First-principles data

## orthorhombic Ba₃ZrTi₂O₉ (Pmm2), under an applied pressure of 5 GPa
PW91 results
remark: doubtful
hole mass (harmonic mean over directions): 1.211 m_e